{"formula": "quartz (SiO2)", "sg": "P3_221", "case": "Fe interstitial defect, charge +2, spin 2, about C1 symmetry, nucleus: O with 2 Si at 1.64 to 1.68 Å and 1 Fe at 2.31 Å, 2.31 Å from the atom with the most spin", "xc": "r2SCAN on HSE06 geometries", "remark": "the sign means little, as η is near 1", "¹⁷O nuclear quadrupole coupling e²Qq/h [MHz]": 4.64}
{"formula": "monoclinic HfO2", "sg": "P2_1/c", "case": "N incorporated on the O sublattice next to F incorporated on the O sublattice, charge +1, spin 1/2, on the O site with 3 Hf at a mean 2.08 Å and the O site with 3 Hf at a mean 2.08 Å, about C1 symmetry, nucleus: O with 3 Hf at 2.04 to 2.14 Å, 2.87 Å from the atom with the most spin", "xc": "r2SCAN on HSE06 geometries", "remark": "this charge is never the stable one", "¹⁷O nuclear quadrupole coupling e²Qq/h [MHz]": -0.66, "spin density integrated over the atom's Voronoi cell [electrons]": 0.032}